compound  space group  functional  interband part of Im ε(ω) at a photon energy of 3 eV  interband part of Im ε(ω) at a photon energy of 5 eV
SrPdAs  No. 194  r²SCAN  5.7  4.6
Ni₅Si₃  No. 15  r²SCAN  8.2  11